1. Co3Zn2Ga (space group No. 164): PET-OMat-S (machine-learned potential) (remark: without LO-TO splitting) highest phonon wavenumber at q = 0 (without LO–TO splitting) 257 cm⁻¹
2. Cs2NaCoC6N6 (space group Fm-3m): PBEsol (remark: without LO-TO splitting) highest phonon wavenumber at q = 0 (without LO–TO splitting) 2207 cm⁻¹
3. CaB2Se4 (space group No. 87): PBEsol (remark: without LO-TO splitting) highest phonon wavenumber at q = 0 (without LO–TO splitting) 702 cm⁻¹
4. KBiSTe (space group No. 160): LDA (remark: without LO-TO splitting) highest phonon wavenumber at q = 0 (without LO–TO splitting) 213 cm⁻¹
5. La4Si2O (space group No. 139): MACE-MPA-0 (machine-learned potential) (remark: without LO-TO splitting) highest phonon wavenumber at q = 0 (without LO–TO splitting) 332 cm⁻¹
6. LuTi3N4 (space group P63/mmc): r²SCAN (remark: without LO-TO splitting) highest phonon wavenumber at q = 0 (without LO–TO splitting) 621 cm⁻¹
7. TaCr6Ge6 (space group No. 191): PET-OMat-S (machine-learned potential) (remark: without LO-TO splitting) highest phonon wavenumber at q = 0 (without LO–TO splitting) 349 cm⁻¹
8. SrAg2Te2 (space group No. 15): HISS (remark: without LO-TO splitting) highest phonon wavenumber at q = 0 (without LO–TO splitting) 169 cm⁻¹